{"compound": "ZnGaON", "space_group": "Pca21", "system": "Li on the Zn site (LiZn)", "method": "HSE06", "remark": "further charges may be stable", "trap level Et − Ev (-1/0) [eV]": 0.83, "trap depth Ec − Et (-1/0) [eV]": 1.84}
{"compound": "B-Nb2O5", "space_group": "C2/c", "system": "C on Nb's site", "method": "DD-RSH-CAM", "remark": "further charges may be stable", "trap level Et − Ev (-1/+3) [eV]": 2.58, "trap depth Ec − Et (-1/+3) [eV]": 2.33}